formula; space group; system; method; remark; result; measured
Co1 Pt5; P-62m; (10-10)-oriented surface, 16.4 Å film; HSE06; -; WF 5.08 eV; -
Ca1 Ga1 Pt1; P-6m2; (11-20)-oriented surface, 10.7 Å film; r²SCAN+SOC; -; DOS within ~0.2 eV of E_F 0.531 states/eV per atom; -
Al2 Ga5 In1 N8; P-42m; silicon incorporated on the gallium sublattice (site 1 of 2), 1 in 10; OFR2; -; "calculated largest eigenvalue gap in the neighborhood of the Fermi level 1.840 eV; calculated E_gap (HOMO-LUMO) 0.000 eV"; -
Al1 Ca1 Pt1; -; (10-10) film, about 12 Å thick (on the ordered crystal's own axes), with Sr for the outermost Ca; r2SCAN; doubtful; DOS within ~0.2 eV of E_F 0.496 states/eV per atom; -
wurtzite-stannite Cu₂CdSiS₄; -; titanium incorporated on the cadmium sublattice, 1 in 4; r2SCAN; -; substitutional energy -0.58 eV; -
chalcopyrite AGSe; I-42d; copper incorporated on the gallium sublattice, 1 in 8; PBEsol; doubtful; substitutional energy 1.80 eV; -
Ag2 Al4 Cu1; Imm2; -; PBEsol; -; lowest zone-centre optic mode frequency (negative when imaginary) 55.99 1/cm; -
anatase (titania); -; phosphorus incorporated on the oxygen sublattice, 1 in 20; HSE06; -; substitutional energy 7.36 eV; -
Nb2VS6; Cm; -; PET-OMat-S (machine-learned potential); doubtful: it includes the strain energy of another functional's geometry; enthalpy of mixing ΔH_mix from the R3m end members NbS₂ and VS₂ 17.73 meV/atom; -
Ge1 Mn2; P6₃/mmc; arsenic incorporated on the germanium sublattice, 25% As; PBEsol; -; "lattice parameter along the a axis 4.095 Å; lattice constant c 4.966 Å; mean distance between the dopant and its 11 nearest neighbours 2.549 Å; change in average atomic volume -0.945 %"; -
Ga1 Ni6 Ta1; P4/mmm; niobium incorporated on the tantalum sublattice, 1 in 4; r2SCAN; -; substitutional energy 0.31 eV; -
HfZr4Zn; P4/mmm; -; BEEF-vdW; -; DOS within ~0.2 eV of E_F 1.334 states/eV per atom; -
O1 Ti3 Zn2; P4₁32; -; MACE-MPA-0 (machine-learned potential); -; "Hill-averaged shear modulus G_H 78.58 GPa; Young's modulus E in the Hill approximation 199.8 GPa; single-crystal elastic constant C11 233.1 GPa; single-crystal elastic constant C12 101.8 GPa; single-crystal elastic constant C44 88.65 GPa; Poisson's ratio (Hill) 0.271"; -
double perovskite Sr₂GdRuO₆; -; neutral oxygen self-interstitial, 40-atom cell, from the pure elements; r2SCAN; not the ground state; defect formation energy 1.11 eV; -
Ca1 La1 Zn1; I4mm; -; SevenNet-l3i5 (machine-learned potential); -; V/N 30.9 Å3/atom; -
Cr4SnS8; F-43m; -; r2SCAN; -; "DOS within ~0.4 eV of E_F 0.266 states/eV per atom; spin polarization near E_F 91.68 %; largest atomic spin magnetic moment 2.887 μB"; -
Ga6 Ti1; P6₃/mmc; scandium incorporated on the titanium sublattice, 1 in 6; r²SCAN+D3(BJ)-ATM; -; DOS within ~0.4 eV of E_F 0.354 states/eV per atom; -
Ag1 K2 Se4 V1; Fddd; -; PBEsol; -; calculated lowest direct bandgap 1.062 eV; -
Fe2Pd2Ni3Pt3; P1; -; PET-OMat-S (machine-learned potential); -; "Hill-averaged shear modulus G_H 71.79 GPa; Young's modulus E in the Hill approximation 175.5 GPa; highest Γ-point phonon frequency of the simulation cell 240.1 1/cm; enthalpy of mixing ΔH_mix from the P-1 end members FePdNi₃ and FePdPt₃ -27.55 meV/atom; Poisson's ratio (Hill) 0.223; longitudinal wave velocity of the polycrystalline aggregate 3.887 km s⁻¹"; -
Sr2Ta2O7; Cmcm; Br substituting for O (site 4 of 5), 1 in 28; HSE06; doubtful: the cell isn't fully relaxed; "calculated largest eigenvalue gap in the neighborhood of the Fermi level 4.315 eV; calculated E_gap (HOMO-LUMO) 0.000 eV"; undoped Sr2Ta2O7 (Cmcm): band gap 4.6 eV (powder)
Ga1 Ge3 Ti2; -; (010) film, about 11 Å thick (on the ordered crystal's own axes), with Hf for the outermost Ti; HSE06; -; DOS within ~0.2 eV of E_F 0.440 states/eV per atom; -
Au3 Bi1 Sn2; P2₁/m; (010)-oriented surface, 4.2 Å film; WC; doubtful; WF 4.24 eV; -
Ca1 Ga4 V2; I4/mmm; -; HSE06; doubtful: it includes the strain energy of another functional's geometry; enthalpy of formation -0.35 eV/atom; -
HfTi5In6; Immm; (001) surface, 6.3 Å film; HSE06; doubtful: it includes the strain energy of another functional's geometry; surface formation energy 1.51 J/m2; -
Al1 Gd1 Ni1; P-62m; -; r2SCAN; -; enthalpy of formation -0.55 eV/atom; -
Hf3 S9 Se1 Zr2; P3m1; neutral zirconium-site vacancy (site 1 of 2), 45-atom cell, from the pure elements; r²SCAN+rVV10; doubtful: it includes the strain energy of another functional's geometry; defect formation energy 7.81 eV; -
Mg3Cd5Te8; Pm; neutral Mg vacancy (site 2 of 3), 32-atom cell, from the pure elements; SevenNet-0 (machine-learned potential); -; defect formation energy 2.34 eV; -
Bi2Ge2O7; C2/m; (110) surface, 11.3 Å film; PBEsol; -; electron affinity χ 3.93 eV; -
calcium scandate (CaSc₂O₄); I4₁/amd; selenium incorporated on the oxygen sublattice, 1 in 16; SCAN; doubtful: it includes the strain energy of another functional's geometry; substitutional energy 4.04 eV; -
Cs1 Ga1 Hg2 Se4; I222; -; LDA; -; conduction-band effective mass 0.25 m0; -
Cu1 Ge1 Ni6; P-6m2; iron incorporated on the nickel sublattice (site 1 of 2), 1 in 18; MS-PBEl; doubtful: it includes the strain energy of another functional's geometry; substitutional energy -0.09 eV; -
O8 Sn1 Zr3; P-43m; bismuth incorporated on the tin sublattice, 1 in 4; LMBJ; -; "net spin magnetisation per cell 1 μB; largest atomic spin magnetic moment 0.175 μB"; -